Computed values

PBEsol on r2SCAN+rVV10 geometries run on CaTiO3 (perovskite, 8 f.u.) with 1 Zn-for-Ti and 2 Ta-for-Ti substitutions, lowest arrangement found, stress-free, space group P1, pseudocubic axes a ≤ b ≤ c (remark: not checked against measurements) finished: average Born effective charge of O along the a axis = -2.90 e, average O Born charge Z* parallel to b = -2.90 e, average Born effective charge of O along the c axis = -2.85 e
r2SCAN+rVV10 on rescaled r2SCAN geometries run on nickel monosilicide [Pnma], migration of the Br interstitial, at rest Br takes a site of Si and pushes that atom out (remark: not checked against measurements; the small cell strains the interstitial, raising its energy; the small cell strains the saddle, raising its energy; reaching this path from the most stable site may cost more) finished: migration energy for three-dimensional diffusion excluding zero-point energy = 2.29 eV, 3D diffusion barrier with r2SCAN zero-point correction = 2.29 eV
PBEsol on HSE06 geometries run on HfO2/SiO2 gate stack on Si(001), O vacancy (charge +2; 0.9 Å into the amorphous SiO2 from the SiO2/HfO2 interface nearest the channel's upper face; nearest its centre are O at 2.4 Å, O at 2.4 Å and Si at 2.9 Å) in a stack (remark: atoms' shifts narrowly missed their lab check; one small model of the interface; includes a wider rearrangement of the stack; atoms move off their sites; a lower structure may be missing) finished: initial-state O 1s core-level shift (CLS) in binding energy due to the defect for a single atom at 2.4 Å from its centre (lower in value of 2 inequivalent sites there) = 0.41 eV, defect-induced initial-state O 1s binding-energy shift for one atom 2.4 Å from the defect center (higher-valued of 2 site types at that distance) = 0.60 eV, Si 2p ΔBE due to the defect (initial state, single atom, r = 2.9 Å from the defect centre) = 0.44 eV, initial-state O 1s core-level shift (CLS) in binding energy due to the defect for a single atom at 2.9 Å from its centre (lower in value of 2 inequivalent sites there) = 0.28 eV, defect-induced initial-state O 1s binding-energy shift for one atom 2.9 Å from the defect center (higher-valued of 2 site types at that distance) = 0.36 eV, O 1s ΔBE due to the defect (initial state, single atom, r = 3.0 Å from the defect centre) = 0.24 eV
DFT-r2SCAN run on amorphous In-Ga mixed oxide with a molar In-to-Ga ratio of 1:2, Ga atom (bonded to 4 O; 3.29 Å from the defect) at an O vacancy (charge 0; the missing O was bonded to 1 In and 2 Ga; nearest metals Ga at 1.5 Å, In at 1.5 Å, Ga at 2.5 Å, Ga at 3.3 Å and In at 3.4 Å) (remark: not checked against measurements; a learned potential made the glass; with the core hole its sign may differ) finished: initial-state Ga 1s core-level binding energy shift relative to the Ga average in the defect-free film = -0.31 eV, ΔE_B(Ga 1s, initial state) with respect to the same site in the defect-free cell = -0.09 eV
LAK on r2SCAN geometries run on amorphous In-Ga-Zn oxide (In:Ga:Zn = 1:4:1), O atom (bonded to 2 Ga and 1 Zn; 2.89 Å from the defect) at an O vacancy holding one H (charge -1; as H on metal; the missing O was bonded to 1 In, 1 Ga and 2 Zn; nearest metals Zn at 1.9 Å, Zn at 2.0 Å, Ga at 2.2 Å, In at 2.2 Å and Ga at 3.4 Å) (remark: such values missed their lab check; a learned potential made the glass; metals trap two of the electrons, and in HSE06 such forms are almost never as stable as charge +1; includes a lasting rearrangement of the glass) finished: ¹⁷O quadrupolar coupling constant C_Q = 3.57 MHz
r2SCAN+rVV10 run on 2 × 1 H-covered (001) surface of cubic 3C-SiC, reaction SiH2Cl2(g) + H* → SiH2Cl* + HCl(g) (exchange with a surface group; the two bonds swap partners) at a surface Si atom, 1.52 nm² cell finished: d(Si–Si) at the TS (bond formed) = 2.78 angstrom, d(Cl–H) at the TS (bond formed) = 1.82 angstrom, R(Si-Cl) in the transition-state geometry, bond broken = 2.88 angstrom, R(Si-H) in the transition-state geometry, bond broken = 1.79 angstrom, ν_i(TS), lower bound = 734 cm-1
HSE06 on r2SCAN geometries run on amorphous phase of In-Ga-Zn-O with 2:1:3 cation stoichiometry, Zn atom (bonded to 4 O at 1.98 to 2.09 Å), defect-free, quenched sample 7 (remark: such values missed their lab check; a learned potential made the glass) finished: electric quadrupole interaction constant C_Q(⁶⁷Zn) = -18.3 MHz
r2SCAN+rVV10 run on BPSG (Si28B6P4O75 model, Si:B:P = 14:3:2), reaction P-O + HCl → P-Cl + H-O of one molecule with one P-O bond, at one 1.57 Å bond picked as typical, with the attacked P bonded to 4 O, and the leaving O to 1 P and 1 Si at an angle of 123° to the bond, in the product (remark: the glass is a bond-switching model) finished: Bader atomic charge Q of the attacked phosphorus centre = 3.58 e, Bader charge of the leaving oxygen = -1.47 e, QTAIM charge of the molecule's Cl atom = -0.60 e, Bader effective charge of the H atom that undergoes transfer = 0.67 e
PBEsol on HSE06 geometries run on gallium mononitride, Sn_Ga–Mn_Ga pair, charge 0, spin 5/2, about C1 symmetry, nucleus: Ga with 4 N at 1.91 to 1.96 Å, 3.19 Å from the atom with the most spin finished: ⁶⁹Ga quadrupole coupling constant = -8.57 MHz, Voronoi atomic spin population ρ = 0.011 electrons
DFT (LDA) run on Hf-doped zinc-blende ZnO (2.08% of cation sites) with 2.08% compensating cation vacancies, stress-free, one quasi-random Zn46HfO48 cell (remark: not checked against measurements) finished: a-axis lattice constant = 4.500 angstrom
transition-state theory with Eckart tunneling on CCSD(T)//ωB97X-D3(BJ) run on gas-phase ligand exchange TiCpCl3 + AlH3 → TiHCl3 + AlH2Cp (remark: not checked against measurements; in ωB97M-V at 300 °C it's limited by the products' separation, so only an upper bound; one step's saddle wasn't found in DFT; its basis overbinds saddles with such heavy atoms, so the barrier is probably too low) finished: log10 k at 100 °C (high-pressure limit, k in cm³ molecule⁻¹ s⁻¹) = -26.3, log10 k at 200 °C (high-pressure limit, k in cm³ molecule⁻¹ s⁻¹) = -22.4, log10 k at 300 °C (high-pressure limit, k in cm³ molecule⁻¹ s⁻¹) = -19.8, log10 k at 400 °C (high-pressure limit, k in cm³ molecule⁻¹ s⁻¹) = -18.1
DFT-HSE06 run on YAG (Y3Al5O12) [Ia-3d], Re on Al's site, on the 16a site with 6 O neighbours at a mean 1.92 Å (remark: spin-orbit coupling matters here, and is left out; less sure for a partly filled d or f shell; the host's gap may be too narrow) finished: (3+/2+) CTL above the VBM = 1.38 eV, (3+/2+) CTL below the CBM = 4.90 eV, (2+/+) CTL above the VBM = 2.14 eV, (2+/+) CTL below the CBM = 4.14 eV, (+/0) CTL above the VBM = 4.93 eV, (+/0) CTL below the CBM = 1.35 eV
DFT-PBEsol run on rock-salt MgO with 1 Ga and 1 Li on Mg sites in a 16-formula-unit supercell, lowest arrangement found, stress-free, space group I4/mmm, pseudocubic axes a ≤ b ≤ c (remark: not checked against measurements) finished: a-axis lattice constant = 4.202 angstrom, lattice constant b = 4.202 angstrom, lattice parameter c = 4.205 angstrom, V/Z = 18.56 Å3
rev-vdW-DF2 run on clean RuAl(110) surface, ordered monolayer of the alkyne C6H10 (R-C≡CH → RCC* + ½ H2, R = butyl), 3.19 molecules per nm², 2 per cell (remark: this kind of calculation missed its lab check; r2SCAN+rVV10's magnetism here may be an artefact; such tilts were far too large) finished: average cant angle of the tails, measured from the surface normal = 77 degrees
HSE06 on r2SCAN geometries run on amorphous In-Ga mixed oxide with a molar In-to-Ga ratio of 1:5, O atom (bonded to 1 In and 2 Ga; 3.76 Å from the defect) at an O vacancy (charge +2; the missing O was bonded to 3 Ga; nearest metals Ga at 2.1 Å, Ga at 2.3 Å, Ga at 2.7 Å, Ga at 2.7 Å and Ga at 3.8 Å) (remark: such values missed their lab check; a learned potential made the glass; the sign means little, as η is near 1) finished: ¹⁷O quadrupolar coupling constant C_Q = 3.57 MHz
rev-vdW-DF2 run on Mo(NH)I* rearrangement to Mo(HI)N* over Mo/N-terminated β-Mo2N(001) (remark: this method puts whole depositions too far uphill; the program warned about an electronic state) finished: reaction energy E_rxn, non-interacting separate adsorbates = 2.19 eV
optB86b-vdW on r2SCAN geometries run on divanadium nitride [P-31m], In diffusion via vacancies, on V's site, paired with a vacancy of V, rich limits set by the pure elements or spontaneous vacancies, ignoring other compounds (remark: the same calculation in r2SCAN missed its lab check; diffusion in real samples may be far faster) finished: V-rich activation energy for diffusion via equilibrium vacancies = 5.10 eV, N-rich activation energy for diffusion via equilibrium vacancies = 3.45 eV
ωB97X-D3(BJ) run on gas-phase ligand exchange TiHCpCl2 + AlH3 → TiH2CpCl + AlH2Cl finished: ΔS_rxn at 298 K and 1 bar = 20.6 J/(mol K), vibrational zero-point term in Δ_rH = 0.1 kJ mol⁻¹
DFT-HSE06 run on elemental silicon, N_i–Bi_Si pair, charge +1, spin 1/2, about Cs symmetry, nucleus: Bi with 4 Si at 2.64 to 2.77 Å, part of the defect, 3.38 Å from the atom with the most spin (remark: sensitive to the k-mesh) finished: Voronoi atomic spin population ρ = 0.065 electrons, net s-electron spin within the atom's projector augmented-wave sphere = 0.030 electrons, PAW-sphere p spin population of the atom = 0.006 electrons, d contribution to the site's PAW-sphere spin magnetisation = 0.009 electrons
PBE0-D3(BJ) on r2SCAN+rVV10 geometries run on WO3 with an amorphous structure, one N2 molecule, at one cell's bottleneck, centred 3.34 Å from the nearest atom of the undisturbed glass, closest contact N to O 3.12 Å (remark: not checked against measurements; a learned potential made the glass; its cells are open ones, with large voids; the gas only turns or shifts at the saddle; the barrier is only a lower bound for its path; a lower path may be missing) finished: activation energy for permeation, from the gas phase to the top of the easiest path through the glass = -0.18 eV, bottleneck energy of the easiest diffusion path through the glass, relative to the most stable site = 0.19 eV
DD-PBE0 on HSE06 geometries run on ferroelectric orthorhombic hafnium(IV) oxide, Lu_Hf, charge 0, spin 1/2, about C1 symmetry, nucleus: Hf with 7 O at 2.03 to 2.24 Å, 2.24 Å from the atom with the most spin (remark: a lower, rearranged state exists; the defect's images may have set the spin's place; the electron may be partly the host's own; the isotropic part lacks core polarization) finished: A_iso(¹⁷⁷Hf) = -7.63 MHz, dipolar ¹⁷⁷Hf hyperfine coupling constant T (A∥ = a_iso + 2T) = 0.41 MHz
DFT-PBEsol run on Pca2₁ HfO2 with 6.25% La on cation sites, compensated by vacancies on 1.56% of O sites, (001) film at -1% biaxial strain, one quasi-random Hf30La2O63 cell, uniform polarization reversal with the polar and spacer layers swapping roles (remark: not checked against measurements) finished: transition-state energy for polarization switching, relative to the initial polar state = 69.3 meV per formula unit, total energy change on polarization reversal with the dopant configuration frozen = 33.9 meV per formula unit, ½ΔP on switching, c-axis component = 50.4 μC/cm²
RPBE//rev-vdW-DF2 run on CH3CH(CH3)OH(a) → CH3CH(CH2)OH(a) + H(a) on the Rh(111) surface with a preadsorbed chlorine density of 6.0 atoms/nm², 1.01 nm² cell finished: change in transition-state energy from the clean surface, with both energies relative to the gas = 0.38 eV
ωB97M-V//ωB97X-D3(BJ) run on exchange reaction Ti(CH3)Cl3(g) + Zn(C2H5)2(g) → Ti(C2H5)Cl3(g) + Zn(C2H5)(CH3)(g) finished: ratio of the Eckart tunneling-corrected to the uncorrected rate constant for the highest TS at 100 °C = 1, ratio of the Eckart tunneling-corrected to the uncorrected rate constant for the highest TS at 200 °C = 1, ratio of the Eckart tunneling-corrected to the uncorrected rate constant for the highest TS at 300 °C = 1, ratio of the Eckart tunneling-corrected to the uncorrected rate constant for the highest TS at 400 °C = 1